gaseous GaBr3(NHMe2)⁺ (doublet, cation of: tribromo(dimethylamine)gallium) was studied in ωB97X-D3(BJ), where its shortest Ga–Br bond length (central atom to ligand) equals 2.226 Å, its longest Ga(center)–Br(ligand) distance equals 2.363 Å, its Ga–N interatomic distance equals 1.987 Å, its θ_min(Br–Ga–Br) equals 76 deg, its ∠(Br–Ga–Br)_max equals 125 deg and its smallest Br–Ga–N bond angle equals 106 deg.

Within LDA, perovskite-phase SrTiO3 with Hf occupying 1 of the Ti sites in 4 formula units (film orientation: (110), in-plane lattice: clamped to SrRuO3, space group: P1, axes: pseudocubic with a ≤ b) (remark: not checked against measurements; for one orientation of the dopants) is found to have a lattice parameter a of 3.888 Å, a cell parameter along the b axis of 3.908 Å, a cell length c of 3.864 Å, a V per formula unit of 58.70 Å3, an average bond angle at anions shared by neighboring octahedra of 164.9 deg and a maximum deviation of the cell angles from 90° of 1.0 deg.

the gas-phase protolysis CoCp(CO)2 + HCOOH → Co(HCOO)(CO)2 + CpH was studied in PBE0-D3(BJ)//ωB97X-D3(BJ) (remark: the same calculation in ωB97M-V missed its lab check on activation energies), where its ΔH‡(298 K) relative to separated reactants on the singlet surface equals 144.9 kJ/mol.

A Zn atom (bonded to 4 O; 2.47 Å from the defect) at interstitial H (charge +1; as a hydroxyl; nearest metals Zn at 2.5 Å, Zn at 2.6 Å, Zn at 2.6 Å, In at 2.7 Å and In at 3.2 Å) in underdense amorphous InGaZnO4 of density 5.24 g/cm³ was studied in HSE06 on r2SCAN geometries (remark: such values missed their lab check; a learned potential made the glass; includes a lasting rearrangement of the glass), where its ⁶⁷Zn NQCC (C_Q) equals 18.7 MHz.